{"formula": "Ba2HgAsP", "sg": "Cmc21", "xc": "r2SCAN meta-GGA", "hole mass (harmonic mean over directions) [m_e]": 0.293, "energy of mixing from Ba2HgAs2 and Ba2HgP2 in the Cmc21 structure [meV/atom]": -4.357}
{"formula": "Ca2B2SiO7", "sg": "P-421m", "case": "(100) surface, 7.1 Å film", "xc": "optB88-vdW", "electron affinity [eV]": 1.7}
{"formula": "Mo12IrNiAl2", "sg": "Pmm2", "case": "neutral N interstitial, 32-atom cell", "xc": "r2SCAN meta-GGA", "largest shift of a host atom [Å]": 0.345}
{"formula": "ZnTiN2", "sg": "Pna21", "case": "(010) surface, 9.7 Å film", "xc": "r2SCAN meta-GGA", "surface energy [J/m2]": 1.8}
{"formula": "Ti2As", "sg": "Pnma", "xc": "r2SCAN meta-GGA", "density of states within about 0.4 eV of the Fermi level [states/eV per atom]": 0.778}
{"formula": "Ca2PtAu", "sg": "Amm2", "case": "(010) surface, 7.8 Å film", "xc": "DFT-LDA", "density of states within about 0.2 eV of the Fermi level [states/eV per atom]": 0.426}
{"formula": "InGaSb2", "sg": "I-42d", "xc": "HSE06 hybrid DFT", "lattice constant a [Å]": 6.351, "lattice constant c [Å]": 12.63, "density [g/cm³]": 5.580, "mean distance to the nearest neighbour [Å]": 2.708, "shortest distance between two atoms [Å]": 2.668}
{"formula": "CaZnF5", "sg": "C2/c", "case": "Al substituting for Zn, 1 in 4", "xc": "GGA-PBEsol", "density of states within about 0.4 eV of the Fermi level [states/eV per atom]": 0.725}
{"formula": "cotunnite-type europous chloride", "case": "neutral Li at an interstitial site, simulation box of 24 atoms", "xc": "r2SCAN meta-GGA", "net spin moment of the cell [μB]": 57, "largest spin moment on one atom [μB]": 7.022}
{"formula": "Al4B2N2As3P", "sg": "P1", "xc": "r2SCAN meta-GGA", "hole mass (harmonic mean over directions) [m_e]": 0.369, "energy of mixing from Al2BNP2 and Al2BNAs2 in the Cm structure [meV/atom]": -0.443}
{"formula": "InCrO2", "sg": "R-3m", "case": "(11-20) surface, 4.5 Å film", "xc": "HSE06 hybrid DFT", "largest spin moment on one atom [μB]": 2.617}
{"formula": "Y₂C₃N₆", "sg": "R-3c", "case": "In dopant on an Y site, substituted fraction x = 1/8", "xc": "rMS-RPBEl", "remark": "doubtful: it includes the strain energy of another functional's geometry", "substitution energy [eV]": 5.2}
{"formula": "SrCu₂O₄", "sg": "I4₁/a", "case": "Se dopant on an O site, substituted fraction x = 1/16", "xc": "GGA-PBEsol", "substitution energy [eV]": 2.6}
{"formula": "K₂SnI₆", "sg": "P2₁/c", "xc": "GGA-PBEsol", "mean electron mass [m_e]": 0.59}
{"formula": "La₃Au₂", "sg": "Fmmm", "xc": "HSE06 hybrid DFT", "bulk modulus [GPa]": 37}
{"formula": "Ag₇Al (100)", "sg": "I4/mmm", "case": "slab thickness = 8.1 Å", "xc": "GGA-PBEsol", "work function [eV]": 4.5}
{"formula": "AgAl (100)", "sg": "P4/nmm", "case": "slab thickness = 5.7 Å", "xc": "GGA-PBEsol", "calculated band gap [eV]": 0.0}
{"formula": "LaY₂In₃", "sg": "P4/mmm", "case": "Ge dopant on an In site (14-fold site), substituted fraction x = 1/12", "xc": "vdW-DF-C09", "density of states within about 0.4 eV of the Fermi level [states/eV per atom]": 0.711}
{"formula": "pseudobrookite-type dialuminium titanium pentaoxide", "case": "Ca dopant on a Ti site, substituted fraction x = 1/6", "xc": "GGA-PBEsol", "substitution energy [eV]": 5.3}
{"formula": "LiC2HO2", "sg": "P-1", "case": "(010) surface, 4.7 Å film", "xc": "HSE06 hybrid DFT", "surface energy [J/m2]": 0.3}
{"formula": "Pb4CdSTe4", "sg": "R-3m", "case": "(11-20) surface, 8.8 Å film", "xc": "vdW-DF2", "remark": "doubtful: it includes the strain energy of another functional's geometry", "surface energy [J/m2]": 0.2}
{"formula": "Bi₈Se₅STe₆", "sg": "Pm", "xc": "rev-vdW-DF2", "energy of mixing from Bi4Se3Te3 and Bi4S3Te3 in the R3m structure [meV/atom]": -0.246}
{"formula": "CaMgGe", "sg": "Pnma", "case": "(001) surface, 12.4 Å film", "xc": "r2SCAN meta-GGA", "electron affinity [eV]": 2.3}
{"formula": "K₂PbSeTe", "sg": "P-1", "case": "Au dopant on a Pb site, substituted fraction x = 1/6", "xc": "HSE06 hybrid DFT", "substitution energy [eV]": 1.1}